Calculated properties

Compound	Symmetry	Case	Theory	Remark	Result
V2MnBaK2O8	P-3m1, No. 164	under biaxial strain of -2% in the (11-20) plane	EV93	doubtful: the result may have an error that comes from the set-up or the analysis	me* 1.84 m_0
Pt4Au2Ag3	C2/m	-	PET-OMat-S (machine-learned potential)	-	B0 158 GPa
GdAgSe2	I41md	at 3 GPa	GGA-PBEsol	-	maximum spin magnetic moment on a single atom 6.733 Bohr magnetons
CuPtIr2	P4/mmm, No. 123	-	SevenNet-l3i5 (machine-learned potential)	-	isotropic shear modulus μ (Hill approximation) 82.98 GPa; Young's modulus E in the Hill approximation 225.2 GPa; C11 461.2 GPa; C12 161.3 GPa; C13 231.4 GPa; C33 263.3 GPa
Co3Ta	I4/mmm, No. 139	-	DFT-LDA	doubtful: it includes the strain energy of another functional's geometry	ΔHf -0.27 eV/atom
CrNa3Br6	P-31c, No. 163	-	DFT-LDA	-	maximum spin magnetic moment on a single atom 3.256 Bohr magnetons
MnCo2Al	Fm-3m	-0.75% biaxial strain in the (001) plane	PET-OMat-S (machine-learned potential)	-	energy relative to the unstrained structure 1.198 meV atom⁻¹; average of the two in-plane principal stresses (tension taken as positive) -2.227 GPa
AlGa4CuTe8	P-42m, No. 111	-	HSE	-	unit-cell parameter a 5.944 Å; length of lattice vector c 12.06 Å; density 5.418 g/cc; mean nearest-neighbour (NN) spacing 2.616 Å; shortest Al nearest-neighbour distance 2.637 Å; largest Al–ligand distance in the first coordination shell 2.637 Å